{"compound": "O-vacancy defect near the interface of an amorphous ZrO₂ film on amorphous Al₂O₃", "system": "1.9 Å into the amorphous Al2O3 from interface 1, at a site bonded to 3 Al", "method": "HSE", "remark": "one site in one model; the glass itself may hold the carrier; includes a wider rearrangement of the stack; not converged with the cell's size; a lower structure may be missing; this method missed its lab check", "transition level above valence band of amorphous ZrO2 (+2/0) [eV]": 4.50, "transition level below conduction band of amorphous ZrO2 (+2/0) [eV]": 0.57, "transition level above valence band of amorphous Al2O3 (+2/0) [eV]": 4.48, "transition level below conduction band of amorphous Al2O3 (+2/0) [eV]": 0.96}
{"compound": "V_O–N complex near the a-ZrO₂/a-SiO₂ interface", "system": "0.3 Å into the amorphous ZrO2 from interface 1", "method": "HSE", "remark": "one site in one model; the glass itself may hold the carrier; the passivant doesn't stay bonded at the defect; the defect moves or rebonds away from this site; includes a wider rearrangement of the stack; an unsure charge correction; this method missed its lab check", "transition level above valence band of amorphous ZrO2 (+5/+3) [eV]": 0.82}